First-principles data

According to r²SCAN, BaBi₂O₆ (Fddd) has a ν of the strongest IR band of 426 cm-1, an IR intensity of the most intense mode of 1089 km/mol, a total integrated IR intensity of 5470 km/mol and a highest longitudinal-optic (LO) polar mode frequency of 578 cm-1.

According to r2SCAN+rVV10 and r2SCAN, In3AlSb4 (P-43m) has a ν of the strongest IR band of 176 cm-1, an IR intensity of the most intense mode of 601 km/mol, a total integrated IR intensity of 1187 km/mol and a highest longitudinal-optic (LO) polar mode frequency of 300 cm-1.

At the r2SCAN+rVV10 and r2SCAN level, Ba₃LaScS₆ (R3̄c) shows a ν of the strongest IR band of 175 cm-1, an IR intensity of the most intense mode of 1732 km/mol, a total integrated IR intensity of 5446 km/mol and a highest longitudinal-optic (LO) polar mode frequency of 336 cm-1.

According to r²SCAN, CaAlB₃O₇ (Cmme) has a ν of the strongest IR band of 1242 cm-1, an IR intensity of the most intense mode of 2142 km/mol, a total integrated IR intensity of 10766 km/mol and a highest longitudinal-optic (LO) polar mode frequency of 1400 cm-1.